model SiOCH: methylated a-SiO₂, 2.8 Si-CH₃ nm⁻², 1.4 OH nm⁻², N,N-dimethylaniline adsorbed, in-plane cell area 1.45 nm², pressure of the gas 10 Pa / transition-state theory on ωB97M-V//r²SCAN+rVV10 (remark: not checked against measurements; one patch of a glass that a learned potential made; the slab may have a lower form) / log10 of the equilibrium fractional coverage by the intact molecule, ignoring reactions (250 °C) -5.5
a-Si₃N₄ surface bearing 4.3 NH₂ groups and 4.3 NH groups per nm², (1,3-cyclohexadiene)(p-cymene)ruthenium adsorbed on a full inhibitor layer of acetylacetone (enol) (bound by Hacac + NH2* → C5H7O2* + NH3; 3.4 per nm²), in-plane cell area 1.16 nm², pressure of the gas 10 Pa / transition-state theory on rev-vdW-DF2//r²SCAN+rVV10 (remark: not checked against measurements; one patch of a glass that a learned potential made; the slab has a lower form; with estimated vibrations) / log10 of the equilibrium fractional coverage by the intact molecule, ignoring reactions (250 °C) -8.6
clean (0001) surface of ruthenium, (1-ethyl-1,4-cyclohexadiene)(ethylbenzene)ruthenium adsorbed on a full inhibitor layer of acetic acid (bound by AcOH → C2H3O2* + ½ H2; 7.6 per nm²), in-plane cell area 1.57 nm², pressure of the gas 10 Pa / transition-state theory on r²SCAN+rVV10 (remark: not checked against measurements; with estimated vibrations) / log10 of the equilibrium fractional coverage by the intact molecule, ignoring reactions (250 °C) -10.9
W(110)-(2×1)-O (0.5 ML, threefold hollow sites), (dimethylamino)trimethylsilane adsorbed, in-plane cell area 1.13 nm², pressure of the gas 10 Pa / transition-state theory on optB88-vdW//r²SCAN+rVV10 (remark: not checked against measurements) / log10 of the equilibrium fractional coverage by the intact molecule, ignoring reactions (250 °C) -5.9